Computed values

Within B1WC, RbScZnBr4Cl2 [C2, #5] (remark: doubtful: it includes the strain energy of another functional's geometry) is found to have an energy of mixing from RbScZnBr6 and RbScZnCl6 in the P312 structure of 0.647 meV/atom.